{"formula": "MgZn₂S₃ (magnesium zinc sulfide)", "sg": "Cc", "xc": "PBEsol", "hole conductivity effective mass (directional harmonic mean) [m_0]": 0.426}
{"formula": "BaSrMg4Bi4", "sg": "P-3m1", "case": "+2.4% uniaxial strain along [1-100], other dimensions held", "xc": "PBEsol", "remark": "doubtful: the gap is so narrow that the bands may be inverted", "hole conductivity effective mass (directional harmonic mean) [m_0]": 0.064}
{"formula": "SnPt₂S₂Te₃Se", "case": "atomically thin sheet", "xc": "PBEsol", "hole conductivity effective mass (directional harmonic mean) [m_0]": 0.811}
{"formula": "SnGeO3", "sg": "Amm2", "xc": "mBJ", "hole conductivity effective mass (directional harmonic mean) [m_0]": 1.394}